| crystal | space group | method | result |
|---|---|---|---|
| Y3ScSb4 | P2/c | r2SCAN+rVV10 | 4d-projected electron count per Y site in the occupied bands 2.0; 3d-projected electron count per Sc site in the occupied bands 1.7; centre of gravity of the occupied Sc 3d states with respect to the Fermi energy -2.04 eV; 5s-projected electron count per Sb site in the occupied bands 1.5; centre of gravity of the occupied Sb 5s states with respect to the Fermi energy -9.17 eV; 5p-projected electron count per Sb site in the occupied bands 3.9 |
| strontium silver gallium silicide (SrAgGa2Si) | Imm2 | DFT-r2SCAN | shortest Ga–Si distance 2.47 Å; shortest Ag–Si distance 2.61 Å; shortest Sr–Ga distance 3.31 Å |